DFT results

compound & symmetry & system & method & energy of substitution [eV] \\
\hline
Cu$_{11}$Ga$_{3}$ & No. 6 & Si-for-Ga substitution ($\mathrm{Si_{Ga}}$) (site 1 of 2), 1-in-6 replacement & GGA-PBEsol & 0.01 \\
ZrNi$_{2}$Al$_{5}$ & No. 139 & Ti-for-Zr substitution ($\mathrm{Ti_{Zr}}$), 1-in-5 replacement & GGA-PBEsol & 0.53 \\